Computed values

Crystal; System; Functional; Remark; F height above the topmost atoms of the clean surface [angstrom]; Minimum F–Ir interatomic distance [angstrom]; r(F···F) to the closest other F in the layer [angstrom]; Bader charge of the fluorine atom [e]
interstitial F atom just below the stepped (211) surface of iridium; 5.5 F/nm² adlayer (4 per cell), weakest-bound atom placed in its most stable position at most 2.15 Å beneath the surface, all others adsorbed; rev-vdW-DF2; "a host atom moved far off its site; metastable, as a structure with a displaced host atom lies lower"; -2.01; 2.08; 5.18; -0.61